When mercury at the sodium position (HgNa) in NaI (sodium iodide) in #139 (under -1.2% of biaxial strain in the (001) plane, 1 in 16) is calculated with DFT (PBE), the net spin moment of the cell is 0.926 μB and the largest spin moment on one atom is 0.272 μB.
When Se substituting for Br in LiBr in I4/mmm (under +2% of biaxial strain in the (001) plane, 1 in 16) is calculated with DFT (PBE), the net spin moment of the cell is 1 μB and the largest spin moment on one atom is 0.316 μB.
We ran DFT (r2SCAN) on a neutral germanium vacancy defect (VGe) (4-fold site) in Ge4SnSiN8 in #160 (28-atom cell) and found that its net spin moment of the cell is 4 μB and its largest spin moment on one atom is 0.637 μB.
We ran hybrid DFT (HSE06) on chlorine at the sulfur position (ClS) in WMoSTe3 in #156 (under +2.4% of biaxial strain in the (0001) plane (on the ordered crystal's own axes), 1 in 4) (remark: doubtful) and found that its net spin moment of the cell is 1 μB.
When N substituting for O (site 2 of 3) in HfTi3O8 in Cmmm (12.5% N) is calculated with LAK, the net spin moment of the cell is 1 μB and the largest spin moment on one atom is 0.558 μB.
When nitrogen at the oxygen position (NO) (next to 1 La and 2 Y) in LaYO3 (lanthanum yttrium oxide) in #8 (11.1% N) is calculated with mBJ, the net spin moment of the cell is 1 μB and the largest spin moment on one atom is 0.546 μB.
When a neutral indium vacancy defect (VIn) (site 1 of 2) in c-indium oxide (40-atom cell) is calculated with DFT (PBE), the net spin moment of the cell is 3 μB and the largest spin moment on one atom is 0.362 μB.
We ran DFT (PBEsol) on iron at the magnesium position (FeMg) in wurtzite magnesium oxide in #186 (1 in 18) and found that its net spin moment of the cell is 4.074 μB and its largest spin moment on one atom is 3.476 μB.
We ran r2SCAN+rVV10 on C substituting for N (site 5 of 5) in ScIn3AlN5 in R3m (1 in 15) and found that its net spin moment of the cell is 1 μB and its largest spin moment on one atom is 0.370 μB.
We ran DFT (PBEsol) on a neutral hydrogen vacancy defect (VH) in perovskite potassium magnesium hydride (40-atom cell) (remark: doubtful) and found that its net spin moment of the cell is 1 μB.
We ran DFT (PBE) on a neutral germanium vacancy defect (VGe) (4-fold site) in Ge3Si3N8 in #166 (28-atom cell) and found that its net spin moment of the cell is 0.000 μB.
When a neutral indium vacancy defect (VIn) in YSc2InN4 in #12 (32-atom cell) is calculated with DFT (PBE), the net spin moment of the cell is 0.901 μB and the largest spin moment on one atom is 0.130 μB.
When a neutral germanium vacancy defect (VGe) in MgGeO3 (magnesium metagermanate) in #155 (40-atom cell) is calculated with DFT (PBEsol), the net spin moment of the cell is 4.001 μB and the largest spin moment on one atom is 0.466 μB.
We ran DFT (r2SCAN) on a neutral nickel vacancy defect (VNi) in NiCO3 (nickel carbonate) in #167 (30-atom cell) and found that its net spin moment of the cell is 0.000 μB and its largest spin moment on one atom is 1.762 μB.
We ran DFT (PBEsol) on a neutral boron vacancy defect (VB) in a sheet of BAs (boron arsenide) (32-atom cell) (remark: doubtful: the moment doesn't fit the electron count, so bands are partly filled on this k-mesh) and found that its net spin moment of the cell is 1.183 μB and its largest spin moment on one atom is 0.120 μB.
We ran DFT (r2SCAN) on copper at the nickel position (CuNi) in MnNiTi2O6 in #146 (1 in 4) and found that its net spin moment of the cell is 13 μB and its largest spin moment on one atom is 3.971 μB.
We ran PBEsol+D3(BJ) on cadmium at the aluminum position (CdAl) in 3R-copper aluminum oxide (1 in 7) and found that its net spin moment of the cell is 1 μB and its largest spin moment on one atom is 0.119 μB.
When oxygen at the chlorine position (OCl) (site 2 of 4) in SbI3Cl8 in #2 (1 in 24) is calculated with r2SCAN+D3(BJ)-ATM, the net spin moment of the cell is 1 μB and the largest spin moment on one atom is 0.409 μB.
When lead at the antimony position (PbSb) in IrSb3 (iridium triantimonide) in #204 (1 in 24) is calculated with AM05 (remark: doubtful), the net spin moment of the cell is 0.001 μB and the largest spin moment on one atom is 0.000 μB.
We ran DFT (PBEsol) on Bi substituting for Si in 3C-SiC in F-43m (1 in 16) (remark: doubtful) and found that its net spin moment of the cell is 0.402 μB and its largest spin moment on one atom is 0.009 μB.
We ran DFT (PBE) on a neutral tin vacancy defect (VSn) in HfSnO4 in #65 (under +1.6% of biaxial strain in the (100) plane ({110} on the underlying tetragonal axes), 24-atom cell) and found that its net spin moment of the cell is 4 μB and its largest spin moment on one atom is 0.630 μB.
We ran DFT (PBE) on phosphorus at the sulfur position (PS) in a sheet of WS2 (tungsten disulfide) (1 in 24) (remark: doubtful) and found that its net spin moment of the cell is 0.308 μB and its largest spin moment on one atom is 0.020 μB.
When indium at the lead position (InPb) in CaPbF4 in #166 (under -1% of biaxial strain in the (0001) plane ({111} on the underlying cubic axes), 1 in 4) is calculated with DFT (PBEsol), the net spin moment of the cell is 1 μB and the largest spin moment on one atom is 0.473 μB.
We ran PBE+D3(BJ) on silicon at the bismuth position (SiBi) in a sheet of BiTeI (bismuth telluroiodide) (under +0.75% of biaxial strain in its plane, 8.33% Si) and found that its net spin moment of the cell is 1 μB and its largest spin moment on one atom is 0.349 μB.
When a neutral cadmium vacancy defect (VCd) in CdZnS2 in #156 (36-atom cell) is calculated with HSEsol (remark: doubtful), the net spin moment of the cell is 2 μB.
When nickel on a lattice site (NiPt) in fcc platinum (12.5% Ni) is calculated with WC (remark: doubtful), the net spin moment of the cell is 1.772 μB.
When zinc at the lithium position (ZnLi) (site 2 of 2) in Li2NaAgS2 in #115 (1 in 8) is calculated with DFT (PBEsol) (remark: doubtful), the net spin moment of the cell is 0.011 μB and the largest spin moment on one atom is 0.003 μB.
We ran DFT (PBE) on a neutral silicon vacancy defect (VSi) (site 6 of 7) in GeSi11 in #25 (24-atom cell) (remark: doubtful) and found that its net spin moment of the cell is 0.125 μB and its largest spin moment on one atom is 0.008 μB.
We ran DFT (PBEsol) on N substituting for O in anatase-type ZrO2 in I41/amd (1 in 20) and found that its net spin moment of the cell is 1 μB and its largest spin moment on one atom is 0.488 μB.
When a neutral germanium vacancy defect (VGe) in GeSi2N4 in #9 (28-atom cell) is calculated with PBE+D3(BJ), the net spin moment of the cell is 4 μB and the largest spin moment on one atom is 0.608 μB.
When a neutral indium vacancy defect (VIn) in InAlP2 in #115 (32-atom cell) is calculated with mBJ (remark: doubtful), the net spin moment of the cell is 1.074 μB.
We ran mBJ on tellurium at the chlorine position (TeCl) in matlockite-type SrFCl in #129 (1 in 8) and found that its net spin moment of the cell is 1 μB and its largest spin moment on one atom is 0.490 μB.